Sn4S5Se2Te [P3m1]; rev-vdW-DF2; density of states within about 0.4 eV of the Fermi level 0.189 states/eV per atom
BiNi$_{9}$O$_{3}$Sb$_{2}$ [P-3m1, no. 164]; r2SCAN; density of states within about 0.4 eV of the Fermi level 0.676 states/eV per atom
4Hb-Se$_{2}$Ta, -2.4% [11-20] uniaxial strain, lateral dimensions fixed; MS0; density of states within about 0.4 eV of the Fermi level 0.517 states/eV per atom
Ta2TiSi3C6 [P3m1]; LAK (remark: doubtful: the average over energy may be far from the value at the Fermi level itself, and can even change the other way); density of states within about 0.4 eV of the Fermi level 0.280 states/eV per atom
Ir$_{4}$Mg$_{3}$Nb [P4/mmm, no. 123]; HISS; density of states within about 0.4 eV of the Fermi level 0.210 states/eV per atom
Nb$_{15}$V [Cmmm, no. 65], +2.25% [001]/[100] shear strain; r2SCAN; density of states within about 0.4 eV of the Fermi level 1.384 states/eV per atom; shear stress 0.355 GPa
MnRh$_{2}$Zr [P4/mmm, no. 123]; PBEsol; density of states within about 0.4 eV of the Fermi level 0.555 states/eV per atom; largest spin moment on one atom 3.478 μB
Ge$_{2}$Ni$_{2}$Np [P4/mmm, no. 123], under uniaxial strain of +1.5% in the [001] direction; HSE06 (remark: doubtful: the result may owe much to the strain of another method's geometry); density of states within about 0.4 eV of the Fermi level 0.646 states/eV per atom